Simulation summary

formula	symmetry	case	theory	remark	result
Al1 As1 In3 N3	#6	tellurium replacing arsenic, site fraction 1/4	r²SCAN+D3(BJ)	doubtful: the cells may differ in a second way, such as a distortion that only some of them made, so their differences needn't come from the stated change	density of states N(E) averaged over approximately E_F ± 0.4 eV 0.150 states/eV per atom
lanthanum yttrium rhodium silicide (LaYRh4Si4)	#123	neutral rhodium-on-lanthanum antisite defect, calculated in a cell of 40 atoms	DFT (PBEsol)	-	density of states N(E) averaged over approximately E_F ± 0.4 eV 0.439 states/eV per atom
nickel monoboride	#62	-	rev-vdW-DF2	-	density of states N(E) averaged over approximately E_F ± 0.4 eV 0.420 states/eV per atom
ZrBi	P213	neutral Zr interstitial, 32-atom cell	DFT (r2SCAN)	-	density of states N(E) averaged over approximately E_F ± 0.4 eV 0.539 states/eV per atom
intermetallic TaRuPt2	#123	neutral interstitial oxygen atom, calculated in a cell of 32 atoms	hybrid DFT (HSE06)	-	density of states N(E) averaged over approximately E_F ± 0.4 eV 0.475 states/eV per atom
chromium vanadium tungsten nitride (CrV2WN4)	#187	neutral tungsten-on-chromium antisite defect, calculated in a cell of 32 atoms	r²SCAN+rVV10	-	density of states N(E) averaged over approximately E_F ± 0.4 eV 0.477 states/eV per atom
yttrium ruthenium phosphide (YRuP)	#189	neutral phosphorus-site vacancy (next to 3 Ru and 6 Y), calculated in a cell of 27 atoms	DFT (r2SCAN)	-	density of states N(E) averaged over approximately E_F ± 0.4 eV 0.445 states/eV per atom
YCoAl5	P4/mmm	Fe substituting for Co, 25% Fe	DFT (PBEsol)	-	density of states N(E) averaged over approximately E_F ± 0.4 eV 0.327 states/eV per atom
tantalum cobalt phosphide (TaCo2P2)	#164	-	hybrid DFT (HSE06)	-	density of states N(E) averaged over approximately E_F ± 0.4 eV 0.351 states/eV per atom
PtNi6Ge	P-6m2	-	DFT (LDA)	-	density of states N(E) averaged over approximately E_F ± 0.4 eV 1.531 states/eV per atom; near-E_F spin polarization -9.86 %; largest local magnetic moment (spin contribution) 0.175 μB
intermetallic Nb2TaMo6	#12	-	HISS	-	density of states N(E) averaged over approximately E_F ± 0.4 eV 0.413 states/eV per atom
intermetallic V2Ru3Zn	#123	gold replacing ruthenium (next to 6 Ru and 8 V), site fraction 1/12	r²SCAN+SOC	-	density of states N(E) averaged over approximately E_F ± 0.4 eV 0.603 states/eV per atom
intermetallic Ru2Rh3CoAl6	#139	neutral rhodium-site vacancy (8-fold site), calculated in a cell of 24 atoms	rev-vdW-DF2	-	density of states N(E) averaged over approximately E_F ± 0.4 eV 0.337 states/eV per atom
indium nickel antimonide (InNiSb)	#216	neutral antimony-on-nickel antisite defect, calculated in a cell of 24 atoms	DFT (PBEsol)	doubtful	density of states N(E) averaged over approximately E_F ± 0.4 eV 0.452 states/eV per atom
manganese gallium germanide (MnGaGe)	#129	mercury replacing gallium, site fraction 1/8	DFT (PBEsol)	-	density of states N(E) averaged over approximately E_F ± 0.4 eV 0.574 states/eV per atom; near-E_F spin polarization -30.86 %; net magnetic moment of the simulation cell (spin only) 14.62 μB; largest local magnetic moment (spin contribution) 2.009 μB
intermetallic PtIn2	#225	-	TPSS	-	density of states N(E) averaged over approximately E_F ± 0.4 eV 0.386 states/eV per atom
zirconium niobium aluminum carbide (ZrNbAlC)	#186	-	MS1	-	density of states N(E) averaged over approximately E_F ± 0.4 eV 0.328 states/eV per atom
zirconium titanium gallium antimonide (Zr3Ti3GaSb2)	#189	-	MS0	-	density of states N(E) averaged over approximately E_F ± 0.4 eV 0.528 states/eV per atom
intermetallic ZrNb5Mo10	#141	pair in the far arrangement	DFT (r2SCAN)	-	density of states N(E) averaged over approximately E_F ± 0.4 eV 0.611 states/eV per atom; pair interaction energy (negative = attractive) 0.072 eV
intermetallic ZrTiMoIr	#216	neutral titanium-on-iridium antisite defect, calculated in a cell of 32 atoms	DFT (PBEsol)	-	density of states N(E) averaged over approximately E_F ± 0.4 eV 0.692 states/eV per atom
intermetallic CaMg3Al8	#156	gallium replacing aluminum (site 4 of 4), site fraction 1/24	HSE12	-	density of states N(E) averaged over approximately E_F ± 0.4 eV 0.359 states/eV per atom
intermetallic PdPt5AlIn	#71	-	DFT (PBEsol)	-	density of states N(E) averaged over approximately E_F ± 0.4 eV 0.665 states/eV per atom; Hill shear modulus 82.41 GPa; Hill-averaged Young's modulus 221.0 GPa; highest Γ-point phonon frequency of the simulation cell 221.2 cm⁻¹; alloy formation enthalpy from the Fm-3m parent compounds Pd6AlIn and Pt6AlIn -4.591 meV per atom; ν_H 0.341
intermetallic CoAgCu6	#123	neutral cobalt-on-copper antisite defect (next to 4 Co and 8 Cu), calculated in a cell of 32 atoms	BEEF-vdW	-	density of states N(E) averaged over approximately E_F ± 0.4 eV 0.612 states/eV per atom; near-E_F spin polarization -52.95 %; net magnetic moment of the simulation cell (spin only) 6.75 μB; largest local magnetic moment (spin contribution) 1.700 μB
Se4 Ta2 Te2 W1	#156	neutral selenium-site vacancy (site 3 of 4), calculated in a cell of 36 atoms	r²SCAN+rVV10	doubtful: the cells may differ in a second way, such as a distortion that only some of them made, so their differences needn't come from the stated change	density of states N(E) averaged over approximately E_F ± 0.4 eV 0.409 states/eV per atom